First-principles data

F-doped Σ13 (510)[001] symmetric tilt grain boundary in bcc W, one solute atom per 0.77 nm² | RPBE (remark: the same calculation in r2SCAN missed its lab check) | segregation energy from a substitutional site in bulk W (negative if bound) (most stable site) -3.36 eV